Calculations on BCl3 adsorbed on Rh(111) with rev-vdW-DF2 yield a shortest interfacial Cl–Rh bond, adsorbate Cl to surface Rh of 2.56 Å, a shortest interfacial B–Rh bond, adsorbate B to surface Rh of 2.04 Å and a r(Cl–B) within the adsorbate of 1.89 Å.